Sc<sub>8</sub>As<sub>4</sub>Se<sub>3</sub> (C2/m, No. 12)
functional: DFT (r2SCAN)
theoretical density: 4.65 g/cc
E<sub>compound</sub> − E<sub>competing</sub> phases: 52 meV per atom
atomisation energy per atom: 5.00 eV per atom
DOS at E<sub>F</sub>: 0.48 per eV per atom

Ni<sub>6</sub>Zn<sub>2</sub>C (Fm-3m, No. 225)
functional: DFT (r2SCAN)
theoretical density: 8.72 g/cc
E<sub>compound</sub> − E<sub>competing</sub> phases: -55 meV per atom
atomisation energy per atom: 4.42 eV per atom
DOS at E<sub>F</sub>: 0.12 per eV per atom

Zr<sub>2</sub>CO (C2/c, No. 15)
functional: DFT (r2SCAN)
theoretical density: 6.92 g/cc
E<sub>compound</sub> − E<sub>competing</sub> phases: 45 meV per atom
atomisation energy per atom: 7.40 eV per atom
DOS at E<sub>F</sub>: 0.30 per eV per atom

LiGeSbTe<sub>3</sub> (P3m1, No. 156)
functional: DFT (r2SCAN)
theoretical density: 5.72 g/cc
E<sub>compound</sub> − E<sub>competing</sub> phases: 49 meV per atom
atomisation energy per atom: 2.80 eV per atom

Ti6VO12 (R-3)
functional: DFT (r2SCAN)
theoretical density: 4.64 g/cc
E<sub>compound</sub> − E<sub>competing</sub> phases: 41 meV per atom
atomisation energy per atom: 6.67 eV per atom
DOS at E<sub>F</sub>: 0.38 per eV per atom

beta-InSe
functional: r2SCAN+rVV10
theoretical density: 5.47 g/cc
E<sub>compound</sub> − E<sub>competing</sub> phases: -42 meV per atom
atomisation energy per atom: 3.32 eV per atom
measured: density = 5.55 g/cm³ (hexagonal)

MoAl12 (Im-3)
functional: DFT (PBEsol)
theoretical density: 3.26 g/cc
E<sub>compound</sub> − E<sub>competing</sub> phases: 1 meV per atom
DOS at E<sub>F</sub>: 0.28 per eV per atom
measured: density = 3.28 g/cm³ (pycnometric)

TiVO<sub>4</sub> (I4<sub>1</sub>md, No. 109)
functional: r2SCAN+U
theoretical density: 4.45 g/cc
E<sub>compound</sub> − E<sub>competing</sub> phases: 21 meV per atom

Ho<sub>3</sub>Pt<sub>7</sub>Ge<sub>4</sub> (C2/m, No. 12)
functional: DFT (r2SCAN)
theoretical density: 14.52 g/cc
E<sub>compound</sub> − E<sub>competing</sub> phases: 9 meV per atom
DOS at E<sub>F</sub>: 0.39 per eV per atom

LaPt<sub>2</sub>Ge<sub>2</sub> (P2<sub>1</sub>/c, No. 14)
functional: DFT (r2SCAN)
theoretical density: 11.48 g/cc
E<sub>compound</sub> − E<sub>competing</sub> phases: -69 meV per atom
atomisation energy per atom: 5.66 eV per atom
DOS at E<sub>F</sub>: 0.38 per eV per atom

BaPdPtSb2 (P4/nmm)
functional: DFT (r2SCAN)
theoretical density: 9.28 g/cc
E<sub>compound</sub> − E<sub>competing</sub> phases: -16 meV per atom
atomisation energy per atom: 4.29 eV per atom
DOS at E<sub>F</sub>: 0.51 per eV per atom

Sr<sub>3</sub>CaHg (Cm, No. 8)
functional: DFT (r2SCAN)
theoretical density: 3.77 g/cc
E<sub>compound</sub> − E<sub>competing</sub> phases: 5 meV per atom
atomisation energy per atom: 1.84 eV per atom
DOS at E<sub>F</sub>: 0.73 per eV per atom

Ba<sub>2</sub>Y<sub>2</sub>O<sub>5</sub> (Pbam, No. 55)
functional: DFT (r2SCAN)
theoretical density: 5.47 g/cc
E<sub>compound</sub> − E<sub>competing</sub> phases: 51 meV per atom
atomisation energy per atom: 6.30 eV per atom

Ba<sub>3</sub>LaTl<sub>4</sub> (P4/mmm, No. 123)
functional: DFT (r2SCAN)
theoretical density: 7.73 g/cc
E<sub>compound</sub> − E<sub>competing</sub> phases: 17 meV per atom
atomisation energy per atom: 2.81 eV per atom
DOS at E<sub>F</sub>: 0.66 per eV per atom

FeIr (R-3m, No. 166)
functional: DFT (r2SCAN)
theoretical density: 15.49 g/cc
E<sub>compound</sub> − E<sub>competing</sub> phases: 83 meV per atom
atomisation energy per atom: 6.00 eV per atom
DOS at E<sub>F</sub>: 0.73 per eV per atom

CoNiSi (Pnma)
functional: DFT (r2SCAN)
theoretical density: 7.59 g/cc
E<sub>compound</sub> − E<sub>competing</sub> phases: 6 meV per atom
atomisation energy per atom: 5.08 eV per atom
DOS at E<sub>F</sub>: 0.34 per eV per atom

AgMg<sub>2</sub>GaTe<sub>4</sub> (I-42m, No. 121)
functional: DFT (r2SCAN)
theoretical density: 4.74 g/cc
E<sub>compound</sub> − E<sub>competing</sub> phases: 14 meV per atom
atomisation energy per atom: 2.96 eV per atom

lacunar spinel GaNb<sub>4</sub>Se<sub>8</sub>
functional: DFT (r2SCAN)
theoretical density: 6.17 g/cc
atomisation energy per atom: 4.72 eV per atom

BiZrO<sub>4</sub> (P2/c, No. 13)
functional: DFT (r2SCAN)
theoretical density: 7.36 g/cc
E<sub>compound</sub> − E<sub>competing</sub> phases: 82 meV per atom
atomisation energy per atom: 5.56 eV per atom

CaSnO3 (R-3)
functional: DFT (r2SCAN)
theoretical density: 5.14 g/cc
E<sub>compound</sub> − E<sub>competing</sub> phases: 13 meV per atom
atomisation energy per atom: 5.26 eV per atom
measured: CaSnO3 (perovskite type, Pnma): density = 5.572 g/cm³ (X-ray cell volume)

1T-ZrSe<sub>2</sub> (P-3m1, No. 164)
functional: r2SCAN+rVV10
theoretical density: 5.38 g/cc
E<sub>compound</sub> − E<sub>competing</sub> phases: -127 meV per atom
atomisation energy per atom: 5.36 eV per atom
measured: density = 5.47 g/cm³, cohesive energy = 5.09 eV per atom (heats of formation)

CsHg<sub>2</sub>Br<sub>4</sub> (P1, No. 1)
functional: r2SCAN+rVV10
theoretical density: 5.51 g/cc
E<sub>compound</sub> − E<sub>competing</sub> phases: 54 meV per atom
atomisation energy per atom: 2.10 eV per atom

TaNi<sub>9</sub>Sb<sub>2</sub> (P4/mmm, No. 123)
functional: DFT (r2SCAN)
theoretical density: 10.61 g/cc
E<sub>compound</sub> − E<sub>competing</sub> phases: 30 meV per atom
atomisation energy per atom: 4.75 eV per atom
DOS at E<sub>F</sub>: 0.46 per eV per atom

ZrCo<sub>4</sub>Al (F-43m, No. 216), spin-unpolarized
functional: DFT (r2SCAN)
theoretical density: 7.90 g/cc
atomisation energy per atom: 4.84 eV per atom
DOS at E<sub>F</sub>: 1.075 per eV per atom